Computed values

We ran r2SCAN meta-GGA on an O atom (bonded to 1 In and 3 Zn; 3.07 Å from the defect) at interstitial H (charge -1; as H on metal; nearest metals Zn at 1.6 Å, Zn at 1.7 Å, Zn at 2.7 Å, Zn at 2.7 Å and Zn at 2.8 Å) in amorphous In-Zn-O with In:Zn = 1:5 (remark: not checked against measurements; a learned potential made the glass; usually not the lowest form at this charge; without the cell's charged background, about 0.2 eV higher per unit of positive charge; with the core hole its sign may differ) and found that its O 1s XPS binding energy shift (initial-state approximation) referenced to the mean of all O sites in the defect-free film is 0.17 eV and its O 1s binding energy shift without final-state effects, relative to the same atom in the absence of the defect is -0.02 eV.